crystal; space group; functional; remark; ΔH_f [eV per atom]
UAsS; No. 139; SevenNet-l3i5 (machine-learned potential); -; -1.13
SrCaB4C4; No. 125; GGA-PBEsol; -; -0.32
BaSrYTaO6; No. 82; LAK; doubtful: it includes the strain energy of another functional's geometry; -3.53
TiWO4; C2/m; r²SCAN; -; -2.54
MgZrRhIn; No. 216; optB86b-vdW; -; -0.47
Ti3S2SeTe3; No. 146; r2SCAN+D3(BJ); -; -1.17
Hg2Cd2S3Te; No. 99; PET-OMat-S (machine-learned potential); -; -0.22
Tl2VCl5Br; No. 107; GGA-PBEsol; -; -1.11
Pb3GeS3Se; R3m; r²SCAN; -; -0.51
Cu4TiPbS4Se2; No. 8; r²SCAN; -; -0.57
Y2CuZn4Ga3; P-4m2; OFR2; doubtful: it includes the strain energy of another functional's geometry; -0.44
Ga2Se2Te; No. 160; r²SCAN; doubtful: it includes the strain energy of another functional's geometry; -0.39